DFT results

| formula | space group | system | functional | average volume per atom [Å^3/atom] |
|---|---|---|---|---|
| VAu4Sb3 (vanadium gold antimonide) | Cmmm | - | r2SCAN+rVV10 | 21.2 |
| La2ReO5 (lanthanum rhenium oxide) | P4/m | NSP calculation | r2SCAN | 15.1 |
| YCr | Pbcm | - | r2SCAN | 23.5 |
| AcAs (actinium arsenide) | Fm-3m | - | r2SCAN+rVV10 | 33.0 |
| Ti5Co2Pd13 intermetallic | P4/mmm | - | r2SCAN | 14.4 |
| BiCoGeO5 | Pbam | - | r2SCAN+U+rVV10 | 11.3 |
| Pd5Te3 (palladium telluride) | C2 | - | r2SCAN+rVV10 | 20.5 |
| BaPdAl2O5 (barium palladium aluminum oxide) | Pmmn | - | r2SCAN | 15.6 |
| MgAl3O (magnesium aluminum oxide) | P3m1 | - | r2SCAN | 14.4 |
| HgGeBr3 | P-1 | NSP calculation | r2SCAN+rVV10 | 30.9 |
| Ga3MoO6 (gallium molybdenum oxide) | P21/m | - | r2SCAN+U | 11.2 |
| Sc2Cr3Ge4 | Pnma | - | PBEsol | 14.6 |
| CdFeO3 (cadmium iron oxide) | Pnma | - | r2SCAN | 10.4 |
| Nb3Mn3BeSiP | P-6 | - | r2SCAN | 13.8 |
| Hg3Cd2Te5 (mercury cadmium telluride) | R3m | - | r2SCAN+rVV10 | 34.7 |
| VGaSi2 (vanadium gallium silicide) | C2 | - | r2SCAN | 14.4 |